compound  system  method  remark  result
slab model of the orthorhombic Pca21 Hf₀.₅Zr₀.₅O₂ (101) surface (free-standing, 8 cation layers)  polar axis c, Hf and Zr in alternate planes, with 1 × (O replaced by N on the positive face and H⁺ added on the negative face) per 37 Å² cell  r2SCAN+rVV10  not checked against measurements; sensitive to the arrangement of H; the k-mesh can miss a band edge  electron affinity (from the bulk band edge, polarization's positive face) 2.29 eV
isolated slab with 8 metal-atom layers built from bulk non-polar Pbcn ZrO₂ in the (011) orientation  indices in the a, b, c = 5.0, 5.6, 5.2 Å setting, adsorbate-free  r2SCAN+rVV10  not checked against measurements; the Pbcn crystal isn't quite a minimum; it may have no barrier to the lower form; only metastable; the k-mesh can miss a band edge  electron affinity (mean of both faces) 1.72 eV